Simulation summary

At the level of a mean-field microkinetic model on rev-vdW-DF2 (worse than guessing on published processes), thermal atomic layer deposition of ruthenium from (p-cymene)(1,3-cyclohexadiene)ruthenium and O₂ on the Ru(101̄5) surface (doses: 10 Pa for 2 s then 100 Pa for 10 s, with 5 s purges, chd: 1,3-cyclohexadiene, cymene: p-cymene) (remark: this model missed its lab check; every site acts as a step edge in the model; the precursor already loosens a ligand as it lands; the model has no sink for the precursor's carbon, so any that stays limits growth; saturation is unsure, as dense layers rebuild the surface; unlimited, CVD-like growth from an endless supply of gas, with solid C favoured) shows a net growth per cycle (GPC) of Ru at 400 °C of 690 atoms/nm².